Simulation summary

We ran rev-vdW-DF2 on an ordered monolayer of the sulfonic acid C10H5F17O3S (R-SO3H → RSO3* + ½ H2, R = 1H,1H,2H,2H-perfluorodecyl) on clean Cu(111) (2.6 molecules per square nanometre, with 1 in the computational cell) (remark: this kind of calculation missed its lab check; such tilts were far too large) and found that its tail tilt angle θ from the surface normal is 49 °.
When an ordered monolayer of the amine C8H19N (R-NH2 → RNH2*, R = octyl) on bare m-HfO2(-111) surface (2.29 molecules per square nanometre, with 1 in the computational cell) is calculated with rev-vdW-DF2 (remark: this kind of calculation missed its lab check; such tilts were far too large), the tail tilt angle θ from the surface normal is 70 °.
We ran rev-vdW-DF2 on an ordered monolayer of the alcohol C10H5F17O (R-OH → RO* + H*, R = 1H,1H,2H,2H-perfluorodecyl, H* on a surface anion) on clean α-Al2O3(0001) surface (2.56 molecules per square nanometre, with 1 in the computational cell) (remark: this kind of calculation missed its lab check; such tilts were far too large) and found that its tail tilt angle θ from the surface normal is 54 °.
When an ordered monolayer of the phosphonic acid C11H25O4P (R-PO(OH)2 → RPO3H* + ½ H2, R = 11-hydroxyundecyl) on clean W(110) (4.72 molecules per square nanometre, with 1 in the computational cell) is calculated with rev-vdW-DF2 (remark: this kind of calculation missed its lab check; such tilts were far too large), the tail tilt angle θ from the surface normal is 33 °.
We ran rev-vdW-DF2 on an ordered monolayer of the carboxylic acid C12H24O2 (R-COOH → RCOO* + ½ H2, R = undecyl) on clean Mo(110) (4.77 molecules per square nanometre, with 1 in the computational cell) (remark: this kind of calculation missed its lab check; such tilts were far too large; a carboxylate has bent over, and binds through its carbon too) and found that its tail tilt angle θ from the surface normal is 35 °.
We ran rev-vdW-DF2 on an ordered monolayer of the amine C12H27N (R-NH2 → RNH2*, R = dodecyl) on bare Ru(0001) (3.97 molecules per nm², 1 per cell) (remark: this kind of calculation missed its lab check; such tilts were far too large) and found that its tail tilt angle θ from the surface normal is 47 °.
We ran rev-vdW-DF2 on an ordered monolayer of the phosphonic acid C18H39O3P (R-PO(OH)2 → RPO3H* + H*, R = octadecyl, H* on a surface anion) on anatase-type TiO2 with a clean exposed (101) plane (2.58 molecules per square nanometre, with 1 in the computational cell) (remark: this kind of calculation missed its lab check; such tilts were far too large) and found that its tail tilt angle θ from the surface normal is 63 °.
We ran rev-vdW-DF2 on an ordered monolayer of the phosphonic acid C11H25O3P (R-PO(OH)2 → RPO3H* + ½ H2, R = undecyl) on bare Co(0001) (3.81 molecules per nm², 1 per cell) (remark: this kind of calculation missed its lab check; such tilts were far too large) and found that its tail tilt angle θ from the surface normal is 52 °.
We ran rev-vdW-DF2 on an ordered monolayer of the silanetriol C12H25F3O3Si (O-H* + R-Si(OH)3 → O-Si(OH)2R* + H2O, R = 12,12,12-trifluorododecyl) on hydroxylated (0001) surface of α-quartz SiO2 (geminal silanols, 9.7 OH/nm²) (4.87 molecules per square nanometre, with 1 in the computational cell) (remark: this kind of calculation missed its lab check; such tilts were far too large; the silanes aren't cross-linked; includes a rearrangement of the surface) and found that its tail tilt angle θ from the surface normal is 33 °.
We ran rev-vdW-DF2 on an ordered monolayer of the thiol C18H38S (R-SH → RS* + ½ H2, R = octadecyl) on clean Ag(111) (4.63 molecules per square nanometre, with 1 in the computational cell) (remark: this kind of calculation missed its lab check; without the metal adatoms that real thiolates bind; such tilts were far too large) and found that its tail tilt angle θ from the surface normal is 38 °.
When an ordered monolayer of the thiol C4H10S (R-SH → RS* + ½ H2, R = butyl) on bare Pt(111) (5 molecules per nm², 1 per cell) is calculated with rev-vdW-DF2 (remark: this kind of calculation missed its lab check; such tilts were far too large), the tail tilt angle θ from the surface normal is 33 °.
When an ordered monolayer of the thiol C11H24S (R-SH → RS* + H*, R = undecyl, H* on a surface anion) on bare m-ZrO2(-111) surface (2.25 molecules per square nanometre, with 1 in the computational cell) is calculated with rev-vdW-DF2 (remark: this kind of calculation missed its lab check; such tilts were far too large), the tail tilt angle θ from the surface normal is 67 °.
We ran rev-vdW-DF2 on an ordered monolayer of the amine C12H27N (R-NH2 → RNH2*, R = dodecyl) on bare TiN(100) surface (3.74 molecules per square nanometre, with 1 in the computational cell) (remark: this kind of calculation missed its lab check; such tilts were far too large) and found that its tail tilt angle θ from the surface normal is 54 °.
We ran rev-vdW-DF2 on an ordered monolayer of the phosphonic acid C18H39O3P (R-PO(OH)2 → RPO3H* + ½ H2, R = octadecyl) on clean Au(111) (3.43 molecules per square nanometre, with 1 in the computational cell) (remark: this kind of calculation missed its lab check; such tilts were far too large; without the herringbone reconstruction) and found that its tail tilt angle θ from the surface normal is 52 °.
When an ordered monolayer of the thiol C12H26S (R-SH → RS* + ½ H2, R = dodecyl) on clean Ir(111) (5.24 molecules per square nanometre, with 1 in the computational cell) is calculated with rev-vdW-DF2 (remark: this kind of calculation missed its lab check; such tilts were far too large), the tail tilt angle θ from the surface normal is 3 °.